{"compound": "Al(C2H5)3 adsorbed on Al/Co-terminated CoAl(110) precovered with 17.6 Co per nm²", "system": "0.91 nm² cell", "method": "rev-vdW-DF2", "remark": "an adsorbed state may be short-lived; it may split as it lands", "shortest bond from adsorbate Al to surface Co [Å]": 2.44, "shortest bond from adsorbate C to surface Co [Å]": 2.11, "longest Al-C bond length within the adsorbate [Å]": 2.24, "longest C-C bond length within the adsorbate [Å]": 1.54}